When the D019 Ni3In (0001) surface (8.3 Å film) is calculated with optB88-vdW (remark: doubtful: it includes the strain energy of another functional's geometry), the γ_surf is 1.72 J/m^2.
We ran DFT-r2SCAN on the Mn1 O8 Sb2 Sn1 (010) surface (space group Cmmm, no. 65) (10.2 Å film) (remark: not the ground state) and found that its γ_surf is 0.69 J/m^2.
When the La2 Mg3 Pd2 (100) surface (space group C2/m, no. 12) (4.8 Å film) is calculated with mBEEF (remark: doubtful: it includes the strain energy of another functional's geometry), the γ_surf is 0.90 J/m^2.
When the Au1 Sc1 Sn1 (10-10) surface (space group P6_3mc, no. 186) (3.9 Å film) is calculated with CHGNet 0.3.0 (machine-learned potential), the γ_surf is 0.64 J/m^2.
We ran r2SCAN+SOC on the (110) surface of Ti2MoAu (space group P4/mmm) (4.5 Å film) and found that its γ_surf is 1.98 J/m^2.
When the (101) surface of YNi2Cu4 (space group I4/mmm) (7.6 Å film) is calculated with MACE-MPA-0 (machine-learned potential), the γ_surf is 1.50 J/m^2.
We ran PET-OMat-S (machine-learned potential) on the Ag1 Sc1 Zn2 (110) surface (space group Fm-3m, no. 225) (18.0 Å film) and found that its γ_surf is 1.08 J/m^2.
When the lithium peroxide (001) surface (space group Pnma, no. 62) (6.2 Å film) is calculated with DFT-PBEsol, the γ_surf is 0.94 J/m^2.